Computed values

Formula, Case, Functional, Local magnetic moment of the ejected fragment (atomic spheres) at 254.03 fs [Bohr magnetons], Local magnetic moment of the ejected fragment (atomic spheres) at 347.09 fs [Bohr magnetons]
Cl/Al(111) at a coverage of 14.5 atoms/nm², "recoil ejection of Cl from the surface, kick along the outward normal to the Cl atom, which has 1 Cl-Al bond to the surface and is outermost, 0.83 nm² cell at 0 K, one trajectory after a recoil of 4.307 eV, the departing fragment being the kicked atoms with any ligands that hung on them, less any that have broken away", r²SCAN molecular dynamics, 0.00, 0.00